r2SCAN meta-GGA run on Ba3In2Ge4 in C2/m finished: heat of formation = -0.6 eV per atom
r²SCAN+rVV10 run on KLiMg2Br6 in C2/c finished: heat of formation = -1.7 eV per atom
r2SCAN meta-GGA run on Y2Nb4Al3C3 in C2/c finished: heat of formation = -0.6 eV per atom
r²SCAN+U run on FeCrO4F in C2/c finished: heat of formation = -1.8 eV per atom
r2SCAN meta-GGA run on CaFeRhC2 in I-4m2 finished: heat of formation = 0.1 eV per atom
r2SCAN meta-GGA run on Cu3Sn4O12 in Im-3 finished: heat of formation = -1.4 eV per atom
r²SCAN+rVV10 run on In2PaBr4Cl2 in C2/m finished: heat of formation = -1.4 eV per atom
r²SCAN+rVV10 run on CsAg2Br2F in P2_1/m finished: heat of formation = -1.2 eV per atom